## beta-Si3N4 (P6_3/m), Mg_Si–Va_N, charge 0, spin 1/2, on the N site with 3 Si at a mean 1.73 Å, about Cs symmetry, nucleus: N with 3 Si at 1.69 to 1.76 Å, 3.76 Å from the atom with the most spin, mean of 2 alike
r2SCAN on HSE06 geometries results
remark: this charge is never the stable one; in a test radical the isotropic part was over 25% off the all-electron value
¹⁴N Fermi contact hyperfine constant: 6.91 MHz
¹⁴N anisotropic hyperfine constant b (A∥ = a + 2b): 1.78 MHz

## GaN, Na_Ga, charge -1, spin 1/2, about Cs symmetry, nucleus: N with 3 Ga at 1.94 to 1.95 Å and 1 Na at 2.26 Å, with the most spin
PBEsol on HSE06 geometries results
¹⁴N Fermi contact hyperfine constant: 14.0 MHz
¹⁴N anisotropic hyperfine constant b (A∥ = a + 2b): 23.0 MHz
¹⁴N quadrupole coupling constant e²qQ/h: 1.38 MHz
integrated spin magnetization in the atom's Voronoi volume: 0.496 electrons